Computed values

Q: What does Stillinger-Weber (force field) give for S2SeTeZn4 (Aem2)?
A: The polycrystalline transverse sound velocity is 2.709 km/s and the Debye temperature from elastic constants is 318.1 K.